[r2SCAN+U, at 300 K with vibrations] actinium copper oxide (Ac2Cu2O5) (space group Pbam): r2SCAN+U volume at room temperature including vibrational effects = 13.54 Å³/atom
[r2SCAN+U, at 300 K with vibrations] magnesium manganese oxide (MgMnO2) (space group R-3m): r2SCAN+U volume at room temperature including vibrational effects = 10.30 Å³/atom
[r2SCAN+U, at 300 K with vibrations] calcium manganese oxide (CaMn4O5) (space group I-4): r2SCAN+U volume at room temperature including vibrational effects = 14.03 Å³/atom
[r2SCAN+U, at 300 K with vibrations] erbium molybdenum oxide (Er2Mo2O7) (space group P21): r2SCAN+U volume at room temperature including vibrational effects = 12.37 Å³/atom
[r2SCAN+U, at 300 K with vibrations] strontium nickel oxide (Sr6Ni5O15) (space group R32): r2SCAN+U volume at room temperature including vibrational effects = 12.57 Å³/atom
[r2SCAN+U, at 300 K with vibrations] MoBO4 (space group I41/amd): r2SCAN+U volume at room temperature including vibrational effects = 8.94 Å³/atom
[r2SCAN+U, at 300 K with vibrations] RhTiSbO6 (space group P42nm): r2SCAN+U volume at room temperature including vibrational effects = 11.03 Å³/atom
[r2SCAN+U, at 300 K with vibrations] calcium chromium niobium oxide (Ca2CrNbO6) (space group P21/c): r2SCAN+U volume at room temperature including vibrational effects = 11.61 Å³/atom